Q: What does r2SCAN give for Ni incorporated on the Si sublattice (next to 3 Fe) in FeSi3Zr3 (C2/m) (1 out of 18) (remark: doubtful)?
A: The substitutional energy is 0.99 eV.

Task: estimate the SOGGA result for Sr incorporated on the Ca sublattice (20-fold site) in Ca3Ni8Pt (R-3m) (1 out of 9) (remark: doubtful: it includes the strain energy of another functional's geometry).
Answer: substitutional energy 0.53 eV

Q: What does r2SCAN+SOC give for Cd incorporated on the Al sublattice in AlIr4La2Sn3 (P-4m2) (1 out of 4) (remark: doubtful: it includes the strain energy of another functional's geometry)?
A: The substitutional energy is 1.21 eV.

Q: What does HSE06 give for C substituting for Ge (next to 3 Si and 1 Sn) in SnGe2Si5 (Pm) (1 in 8) (remark: doubtful: it includes the strain energy of another functional's geometry)?
A: The substitutional energy is 1.65 eV.

Q: What does HSE06 give for Sc substituting for Ta in MgTiTa (P4/nmm) (1 in 8)?
A: The substitutional energy is 0.69 eV.

Task: estimate the r2SCAN+SOC result for Ta incorporated on the Nb sublattice in C3HfNb2 (P-3m1) (1 out of 8).
Answer: substitutional energy -0.14 eV

Q: What does r2SCAN give for S incorporated on the Te sublattice (site 1 of 3) in Sc4SiTe3 (P2/c) (1 out of 12)?
A: The substitutional energy is -1.25 eV.

Q: What does r2SCAN give for Mn incorporated on the Fe sublattice in FeIr5 (P4/mmm) (1 out of 8)?
A: The substitutional energy is -0.65 eV.

Task: estimate the PET-OMat-S (machine-learned potential) result for Al incorporated on the Hg sublattice (4-fold site) in Cs5Hg19 (I4/m) (1 out of 19).
Answer: substitutional energy 0.84 eV

Task: estimate the r2SCAN result for Cd substituting for Ti in tetragonal SrTiO3 (I4/mcm) (1 in 8).
Answer: substitutional energy 10.76 eV

Q: What does r2SCAN give for Na incorporated on the Sn sublattice in NiAs-type AuSn (1 out of 16) (remark: doubtful)?
A: The substitutional energy is -0.44 eV.

Q: What does r2SCAN give for Sn incorporated on the Ga sublattice in C2GaNb4P (P-6m2) (1 out of 4)?
A: The substitutional energy is 0.44 eV.